formula & space group & system & theory & remark & result \\
\hline
InGaZnO4 in a low-density amorphous state at 4.75 g/cm³ & - & O atom (neighbours Ga at 1.85 Å (which has 4 O), In at 2.10 Å (6 O), In at 2.18 Å (3 O); 3.72 Å from the defect) at an O vacancy holding one H (charge 0; as H on metal; the missing O was bonded to 1 In, 1 Ga and 1 Zn; nearest metals In at 2.1 Å, Zn at 2.1 Å, Ga at 3.0 Å, Ga at 3.5 Å and Zn at 3.7 Å) & LAK on r2SCAN geometries & a learned potential made the glass; this form is never the stable one in HSE06 & spin-up minus spin-down s-electron count in the atomic PAW sphere 0.008 electrons; np↑ − np↓ within the atomic PAW sphere 0.057 electrons \\
monoclinic HfO2 & P21/c & Si on Hf's site next to W on Hf's site, net spin 0 μB at charge +2 and 1 μB at charge +1 & DD-r2SCAN & the host also self-traps holes; such values missed their lab check & vertical PL energy, valence band hole captured by the defect at q = +1 2.56 eV; vertical optical transition energy for hole ionization at q = +2 4.47 eV \\
GeO2 in the amorphous state & - & reaction Ge-O + NH3 → Ge-NH2 + H-O of one molecule with one Ge-O bond, single 1.75 Å bond picked for low TS energy, attacked Ge 4-fold coordinated by O, leaving O 2-fold coordinated by Ge, bond angle at that O 160° & r2SCAN+rVV10 & this method missed its lab check on reaction energies; a learned potential made the glass; the product is barely a minimum & reaction free energy (25 °C, 1 bar of each gas) 0.27 eV; reaction free energy (400 °C, 1 bar of each gas) 0.90 eV; reaction free energy (900 °C, 1 bar of each gas) 1.71 eV \\
clean Ti(0001) surface & - & C atom (in C5HF4O2; bonded to 2 F and C; one of 2 alike) of reacted hexafluoroacetylacetone (enol) (split into C5HF4O2 (on Ti), 2 × F (on Ti) and H (on Ti)), surface concentration Γ = 0.84 nm⁻² & r2SCAN ΔSCF on r2SCAN+rVV10 geometries & not checked against measurements; other products may be lower & core-level C 1s binding-energy shift (relative to C bonded to 3 F and C in gaseous Hhfac, a mean over 2 such atoms, after adding the adsorbate-free surface's work function) -5.98 eV; initial-state part of the C 1s shift (relative to C bonded to 3 F and C in gaseous Hhfac, a mean over 2 such atoms, after adding the adsorbate-free surface's work function) -2.33 eV; final-state (screening) part of the C 1s shift (relative to C bonded to 3 F and C in gaseous Hhfac, a mean over 2 such atoms, after adding the adsorbate-free surface's work function) -3.65 eV \\
β-Ga2O3 & C2/m & Sn on Ga's site next to a vacancy of Ga, charge -1, spin 1/2, on the Ga site with 4 O at a mean 1.84 Å and the Ga site with 4 O at a mean 1.84 Å, about Cs symmetry, nucleus: O with 3 Ga at 1.86 to 2.04 Å, 2.73 Å from the atom with the most spin, mean of 2 alike & r2SCAN on HSE06 geometries & this charge is never the stable one & quadrupolar coupling constant χ of oxygen-17 -2.35 MHz; Voronoi atomic spin population ρ 0.035 electrons \\
amorphous In-Ga-Zn oxide (In:Ga:Zn = 2:3:1) & - & O atom (bonded to 1 In and 2 Ga; 2.99 Å from the defect) at an O vacancy holding one H (charge +1; as H on metal; the missing O was bonded to 1 In and 2 Ga; nearest metals Ga at 1.6 Å, In at 2.5 Å, Ga at 2.8 Å, Ga at 2.8 Å and In at 3.2 Å) & r²SCAN & not checked against measurements; a learned potential made the glass; includes a lasting rearrangement of the glass; without the cell's charged background, about 0.2 eV higher per unit of positive charge; with the core hole its sign may differ & initial-state oxygen 1s core-electron binding energy minus its mean value in the film without defects 0.23 eV; O 1s BE shift (initial state only, same atom, defective minus pristine) 0.27 eV \\
O at an interstitial site in amorphous In-Ga-Zn oxide (In:Ga:Zn = 3:1:1 at. ratio) & - & at a site where it rests at charge 0 as a peroxide ion, with O bonded to Zn at 2.00 Å, In at 2.19 Å, In at 2.21 Å, and O bonded to In at 2.33 Å, In at 2.42 Å, Zn at 2.50 Å, In at 2.55 Å, Fermi level at the conduction band minimum, against ½O2 & HISS & a learned potential made the glass; not checked against measurements, and a related check on crystals missed; one site in one model; includes a lasting rearrangement of the glass & formation energy in charge state -2 -1.56 eV \\
SiI2 adsorbed on Si-terminated Mo3Si(110) precovered with 5.9 O per nm² & - & 1.35 nm² cell & rev-vdW-DF2 & this method missed its lab check on clean surfaces; the layer rearranges into a higher form than its reference, and a lower one may exist; an adsorbed state may be short-lived & adsorption energy, with more negative values meaning stronger binding -2.33 eV; change in adsorbate binding energy from the clean surface (positive = weakened, negative = strengthened) 0.63 eV \\
polar orthorhombic (Pca21) ZrO2 with Ce on 12.5% of the cation sites & - & clamped to the polar phase's (111) plane at +2% biaxial strain, in its own lowest orientation, one quasi-random Zr28Ce4O64 cell & r2SCAN+rVV10 & not checked against measurements & energy relative to the polar orthorhombic Pca2_1 film 0.0 meV per formula unit \\
vacancy of B beside O on N's site in free-standing monolayer h-BN & - & - & r2SCAN+rVV10 + spin-orbit coupling & such values missed their lab check & ε(0/1-) − Ev 2.35 eV; (0/-1) transition level referenced to vacuum -3.69 eV \\
bare Rh(111) surface & - & ordered monolayer of the thiol C11H24S (R-SH → RS* + ½ H2, R = undecyl), Γ = 5.36 molecules nm⁻², 1/cell & rev-vdW-DF2 & this kind of calculation missed its lab check & z_max(molecules) − z_max(uncoated surface), excluding H atoms 16.0 Å \\
H/Si(001)-(2×1) surface & - & reaction GeH3SiH3(g) + H* → GeH3* + SiH4(g) (exchange with a surface group; the molecule's Ge atom gives one of its own H atoms to the leaving group, and takes the surface's) at a surface Ge atom next to Si, 2.36 nm² supercell & transition-state theory on HSE06-D3(BJ)//r2SCAN+rVV10 with a CCSD(T) cluster correction & not checked against measurements & decadic logarithm of the rate of passage over the barrier (s⁻¹ per empty site) starting from gas at 1 Torr and 400 °C -6.2; decadic logarithm of the rate of passage over the barrier (s⁻¹ per empty site) starting from gas at 1 Torr and 600 °C -4.0; decadic logarithm of the rate of passage over the barrier (s⁻¹ per empty site) starting from gas at 1 Torr and 800 °C -2.6; decadic logarithm of the rate of passage over the barrier (s⁻¹ per empty site) starting from gas at 1 Torr and 1000 °C -1.6; log10(kf/s⁻¹) at 400 °C starting from the adsorbed pre-reaction complex 1.6; log10(kf/s⁻¹) at 600 °C starting from the adsorbed pre-reaction complex 4.3 \\
Si(100)-(2×1), with one F on each dimer atom & - & one impact of a neutral 75 eV Ar atom, incident along the normal, aimed at a point 0.1 Å from the middle of the widest gap between the top atoms, on a line that passes 1.89 Å from Si 1.2 Å below the top and 0.15 Å from Si 2.5 Å below the top, slab at 0 K, depths below the host's highest atom, negative above it & r2SCAN molecular dynamics & one trajectory, not a mean & ΔE_pot at 0.7 fs -0.03 eV; ΔE_pot at 4.1 fs 0.01 eV; ΔE_pot at 7.5 fs 0.10 eV; ΔE_pot at 10.9 fs 0.23 eV; ΔE_pot at 14.4 fs 0.75 eV; ΔE_pot at 17.8 fs 2.97 eV \\
anatase TiO2(101) fluorinated to 5.2 terminal and 5.2 bridging F per nm² & - & C atom (bonded to H, O and 2 C) of intact adsorbed iPrOH, surface concentration Γ = 0.86 nm⁻² & r2SCAN ΔSCF on r2SCAN+rVV10 geometries & its lab check passed, but had no case like this & EB(C 1s) (adsorbate-free surface E_vac = 0, calibrated to one experimental line) 292.85 eV \\
the reaction SiH2Cl2* → SiHCl2* + H* on Si-terminated NbSi2(10-12) precovered with 6.5 Br per nm² & - & 1.53 nm² cell & RPBE//rev-vdW-DF2 & the surface itself rearranges; an adsorbed state may be short-lived; the layer rearranges into a higher form than its reference, and a lower one may exist; the reactant is unbound in this method, so this means little & transition-state energy relative to the adsorbed reactant 1.94 eV \\
NH2NH adsorbed on Mo(321) precovered with 10.8 F per nm² & - & 1.11 nm² cell & r2SCAN+rVV10//rev-vdW-DF2 & the same calculation in rev-vdW-DF2 missed its lab check on clean surfaces & formation energy referenced to gas-phase NH3 and H2 0.50 eV; change in adsorbate binding energy from the clean surface (positive = weakened, negative = strengthened) 0.85 eV \\
hydroxylated (0001) surface of α-Al2O3 with a bridging OH density of 15.3 nm⁻² & - & intact adsorbed benzotriazole, surface concentration Γ = 0.73 nm⁻² & r2SCAN on r2SCAN+rVV10 geometries & - & adsorption-induced vacuum level shift ΔE_vac (relative to the surface without adsorbate) 0.35 eV \\
amorphous In-Ga-Zn oxide (In:Ga:Zn = 2:1:3) & - & O atom (bonded to 2 In and 1 Zn; 2.75 Å from the defect) at interstitial H (charge -1; as H on metal; nearest metals In at 1.9 Å, In at 2.5 Å, In at 2.5 Å, Zn at 2.5 Å and Ga at 2.7 Å) & LAK on r2SCAN geometries & such values missed their lab check; a learned potential made the glass; usually not the lowest form at this charge & ¹⁷O C_Q 3.72 MHz \\
N on O's site with added H near the interface of amorphous Al2O3 on β-Ga2O3(-201) & - & 3.3 Å into the β-Ga2O3 from interface 1 & HSE & one site in one model; the passivant doesn't stay bonded at the defect; this method missed its lab check & one third of the trace of the 14N hyperfine tensor A, atom with the most spin, charge state +1 31.8 MHz \\
cubic yttrium oxide & Ia-3, no. 206 & Zr_Y-Va_O complex, charge +1, on the Y site with 6 O at 2.25 to 2.33 Å, atom: O with 1 Zr at 2.08 Å and 3 Y at 2.33 to 2.39 Å, 2.1 Å from the defect & PBEsol ΔSCF on r2SCAN geometries & such values missed their lab check & O 1s core-level binding energy shift from the defect-free crystal 0.54 eV \\
gaseous PH2(OtBu) & - & name: (tert-butoxy)phosphine & G0W0@ωB97X-D3(BJ)//ωB97X-D3(BJ) & not checked against measurements & EB of occupied level 14 (numbered from the HOMO, degenerate levels grouped) 20.7 eV; EB of occupied level 15 (numbered from the HOMO, degenerate levels grouped) 22.7 eV; EB of occupied level 16 (numbered from the HOMO, degenerate levels grouped) 25.5 eV; EB of occupied level 17 (numbered from the HOMO, degenerate levels grouped) 31.4 eV \\
amorphous In-Ga-O with In:Ga = 1:1 & - & O atom (bonded to 1 In and 2 Ga; 3.00 Å from the defect) at interstitial H (charge -1; as H on metal; nearest metals Ga at 1.7 Å, In at 1.9 Å, Ga at 2.9 Å, Ga at 3.0 Å and In at 3.5 Å) & r²SCAN & not checked against measurements; a learned potential made the glass; usually not the lowest form at this charge; without the cell's charged background, about 0.2 eV higher per unit of positive charge; with the core hole its sign may differ & initial-state oxygen 1s core-electron binding energy minus its mean value in the film without defects -0.32 eV; O 1s BE shift (initial state only, same atom, defective minus pristine) -0.01 eV \\
wurtzite BeO alloyed with Zn at 8.33% of the cation sites & - & fully relaxed, one Be44Zn4O48 SQS, uniform switching through the layered hexagonal (P6_3/mmc) structure & GGA-PBEsol & the same calculation in r2SCAN+rVV10 missed its lab check; real films switch at far lower fields & intrinsic coercive field from max. dE/dP along the path, forward switching 45.9 MV/cm; theoretical intrinsic coercivity from the steepest slope of the polarization-reversal path, backward 45.5 MV/cm \\
Ti monomer on Os(0001) & - & - & r2SCAN+rVV10 & this method missed its lab check on metal adatoms & Ead, free-atom reference (negative for exothermic adsorption) -6.041 eV \\